With PET-OMat-S (machine-learned potential), we obtain for cubic LaH2 a lowest optical phonon at the zone centre (negative if imaginary) of 796.1 cm⁻¹. Calculations on Cs3BrI2 (I4/mmm, #139) with B3LYP yield a calculated smallest direct gap of 5.342 eV.